Simulation summary

AuAgCs6O2 (space group P-6m2, hexagonal) by hybrid DFT (HSE06) → ΔH_mix relative to Cs3AuO (P63/mmc) and Cs3AgO (P63/mmc) 1.238 meV/atom